Calculations on Hg7Se5Te2 (R-3m) with TASK (remark: doubtful) yield a density of states N(E) averaged over approximately EF ± 0.4 eV of 0.378 states/eV per atom.
With LDA, we obtain for Nb8CuAg3 (I4mm) a density of states N(E) averaged over approximately EF ± 0.4 eV of 0.846 states/eV per atom.
With LDA, we obtain for MgZrBi (P4/nmm) a density of states N(E) averaged over approximately EF ± 0.4 eV of 0.431 states/eV per atom.
Calculations on TiCrRu6 (P4/mmm) with PBEsol yield a density of states N(E) averaged over approximately EF ± 0.4 eV of 1.092 states/eV per atom, a G_VRH of 146.0 GPa, an isotropic Young's modulus in the Voigt–Reuss–Hill (VRH) scheme of 375.1 GPa, an elastic tensor component C11 of 500.8 GPa, an elastic tensor component C12 of 138.4 GPa and an elastic tensor component C13 of 224.8 GPa.